DFT results

1. rhombohedral ordered ZnS0.5Te0.5 (R3m): HSEsol calculated direct gap Eg,dir 1.173 eV
2. BiSbSe3, isolated sheet: LDA (remark: doubtful) EA 5.04 eV